{"formula": "LiSiAsO5", "sg": "P321", "xc": "HSE06", "calculated minimum vertical gap between the valence and conduction bands [eV]": 4.47}
{"formula": "NbTi5Te2 (111) surface", "sg": "P-4m2", "xc": "r2SCAN+rVV10", "E_vac − E_F [eV]": 3.64}
{"formula": "HfThO4", "sg": "I41/a", "xc": "r2SCAN", "total magnetic moment per atom [μ_B/atom]": 0.00}
{"formula": "Ca2BeN2", "sg": "I4/mmm", "case": "temperature: 300", "xc": "r2SCAN", "lattice contribution to the c-axis thermal conductivity at 300 K from Boltzmann transport theory at the r2SCAN level [W/m-K]": 12.33}